DFT results

formula	symmetry	theory	average net Bader charge per Tl atom [e]	average net Bader charge per Mg atom [e]	average net Bader charge per Au atom [e]	average net Bader charge per Se atom [e]
monoclinic Au1 Mg1 Se2 Tl1	P2/c	r²SCAN+rVV10	0.62	1.65	-0.21	-1.03